Calculated properties

crystal	space group	case	functional	remark	result
Ca2Ni4Cu2P5	I4/mmm	-	GGA-PBE	-	computed k-mesh bandgap (can be wider than the actual bandgap, values under 0.1 eV given as 0) 0.00 eV
BaSrZr2O6	Amm2	-	GGA-PBEsol	-	lowest zone-center optical phonon frequency (negative if imaginary) -29.70 cm-1; ⟨ε∞⟩ 4.782; directionally averaged long-wavelength refractive index 2.187
FePdNi6	P4/mmm	-	PET-OMat-S (machine-learned potential)	-	E_form 0.0 eV per atom
TiMoTe4	P-6m2	-	GGA-PBE	doubtful: it includes the strain energy of another functional's geometry	E_form -0.4 eV per atom
B6N5As	R32	under an applied pressure of 4.5 GPa	GW (G0W0@PBE)	-	computed electronic band gap 2.4 eV
H2ZrMoO6	R-3	-	PET-OMAD-S (machine-learned potential)	-	lowest zone-center optical phonon frequency (negative if imaginary) -1424 cm-1
WMoS2Se2	P3m1	(0001)-plane biaxial strain: +1.5%	GFN1-xTB (tight binding)	-	volume per atom 19 Å^3/atom
Ag2TaNbO6	R-3	+2% uniaxial strain along [0001]	GGA-PBEsol	-	average Poisson strain -0.710 %